TaWS₃Se, substitutional Cl on the S site (ClS) (site 1 of 3) in a sheet, site fraction 1/18 | r2SCAN meta-GGA | energy of substitution: -0.24 eV
Ge4C (P-1), As substituting for Ge (site 4 of 4), 1 in 24 | DFT-LDA (remark: doubtful: it includes the strain energy of another functional's geometry) | energy of substitution: 0.30 eV
Ga2TeSe (P63mc), Sb substituting for Te, under +0.8% of biaxial strain in the (0001) plane, 1 in 8 | PET-OMat-S (machine-learned potential) (remark: doubtful: it includes the strain energy of another functional's geometry) | energy of substitution: 1.17 eV
Cd₆STe₅ (#21), substitutional Sb on the Te site (SbTe) (site 1 of 3), site fraction 1/20 | r2SCAN meta-GGA | energy of substitution: 1.80 eV